Calculated properties

We ran evGW@r2SCAN on orthorhombic bismuth metasilicate (Cmc2₁) and found that its threshold energy for strong absorption (10 per micrometer) is 5.758 eV, its 589 nm reflectivity is 12.53 %, its 589 nm refractive index is 2.096, its k (589 nm) is 0.000, its 193 nm refractive index is 3.179 and its k (193 nm) is 1.245.
When Sb2OS2 (P4/nmm) is calculated with HSE12, the threshold energy for strong absorption (10 per micrometer) is 1.113 eV, the 589 nm reflectivity is 54.23 %, the 589 nm refractive index is 4.453, the k (589 nm) is 3.029, the 193 nm refractive index is 1.613 and the k (193 nm) is 2.599. Measurements on Sb2OS2 (kermesite, P-1) find a refractive index of 2.75 (at 589 nm, anisotropic crystal).
We ran DFT-LDA on AgGaP2S6 (C2) and found that its threshold energy for strong absorption (10 per micrometer) is 2.627 eV, its 589 nm reflectivity is 26.54 %, its 589 nm refractive index is 3.115, its k (589 nm) is 0.168, its 193 nm refractive index is 2.552 and its k (193 nm) is 2.071.
When O₄SeTe (Pmc2₁) is calculated with LAK, the threshold energy for strong absorption (10 per micrometer) is 4.511 eV, the 589 nm reflectivity is 12.98 %, the 589 nm refractive index is 2.126, the k (589 nm) is 0.000, the 193 nm refractive index is 2.110 and the k (193 nm) is 1.306.
When BiLaO₄ (C2/c) is calculated with hybrid DFT (HSE06), the threshold energy for strong absorption (10 per micrometer) is 3.581 eV, the 589 nm reflectivity is 13.49 %, the 589 nm refractive index is 2.161, the k (589 nm) is 0.000, the 193 nm refractive index is 2.126 and the k (193 nm) is 0.263.
We ran HSE12 on IGZO (Cm) and found that its threshold energy for strong absorption (10 per micrometer) is 5.026 eV, its 589 nm reflectivity is 9.280 %, its 589 nm refractive index is 1.876, its k (589 nm) is 0.000, its 193 nm refractive index is 2.032 and its k (193 nm) is 0.361.
When alpha-PbO2-type germanium dioxide is calculated with HLE16, the threshold energy for strong absorption (10 per micrometer) is 4.978 eV, the 589 nm reflectivity is 11.74 %, the 589 nm refractive index is 2.042, the k (589 nm) is 0.001, the 193 nm refractive index is 2.270 and the k (193 nm) is 0.410. Measurements on GeO2 (amorphous) find a refractive index of 1.607 (at 589 nm).
We ran MN12-SX on Ca₂MgO₈V₂ (R3̄m) and found that its threshold energy for strong absorption (10 per micrometer) is 5.671 eV, its 589 nm reflectivity is 10.82 %, its 589 nm refractive index is 1.981, its k (589 nm) is 0.000, its 193 nm refractive index is 2.124 and its k (193 nm) is 1.131.